With LDA, we obtain for a (001)-oriented Ca4Sn2N surface (space group I41/amd) (film thickness 21.5 Å) an electronic density of states near the Fermi level (within about 0.2 eV) of 0.557 states/eV per atom.